[DFT-r2SCAN] Ir2CuPd (space group F222): volume = 13.7 Å^3/atom
[DFT-r2SCAN] Ta4CdC2As (space group Amm2): volume = 15.0 Å^3/atom